Calculated properties

crystal, space group, system, functional, remark, result
WIn6O12, R-3, -1.2% uniaxial strain along [0001], PBEsol, -, lowest optical phonon frequency at Γ (imaginary shown as negative) 87.01 1/cm; one-third of the trace of the high-frequency dielectric tensor 5.445; direction-averaged n(0) 2.333; refractive index difference n_e − n_o -0.074
KMgTlF4, I4mm, -, PBEsol, -, atomic volume 15.5 Å3/atom
RuCaO4, I41/a, -1% biaxial strain in the (001) plane, r²SCAN, -, computed smallest valence-to-conduction band gap at the same k-point 0.854 eV
Ti2Y2GeSi, P4mm, -, PBEsol, -, electrical resistivity at 300 K 66.5 micro-ohm cm
BiSbS2F2, Pmn21, -, HSE06+D3(BJ), without LO-TO splitting, ω_max(Γ) 364 1/cm
InFrO2, I-42d, -2% uniaxial strain along [100], PBEsol, -, static dielectric constant 13.2
RuPtO4, Cmmm, at 6 GPa, WC, -, atomic volume 10.4 Å3/atom
CdZnAu2La, F222, -, HSE06, -, computed band gap E_g 0.00 eV
CsPbSb, P63mc, -, PBEsol, doubtful: two programs disagree under PBEsol, "lattice thermal conductivity at 300 K, averaged over x, y and z 0.853 W/(m·K); in-plane (⊥ c) lattice thermal conductivity at 300 K 0.855 W/(m·K); Tr(κ_L)/3 at 300 K with zero isotopic mass variance 0.854 W/(m·K)"
Mg5GaSn, P4/mmm, -, PBEsol, -, electrical resistivity at 300 K 17.1 micro-ohm cm
MnIrBr6, R-3, -, r²SCAN, -, atomic volume 25.7 Å3/atom
AlPtMoW, F-43m, -, PBEsol, -, atomic volume 15.0 Å3/atom
TiAgNaRb2Te4, C222, -, LDA, -, atomic volume 33.7 Å3/atom
ReCaF6, R-3, "+2% biaxial strain in the (11-20) plane, other dimensions held", HSE06, -, net magnetization 0.38 Bohr magnetons per atom
SnAu3Sb2, I4/mmm, -, r²SCAN, -, atomic volume 23.2 Å3/atom
NaCs3S, Pm-3m, -, PBEsol, -, formation energy from the elements -0.56 eV atom⁻¹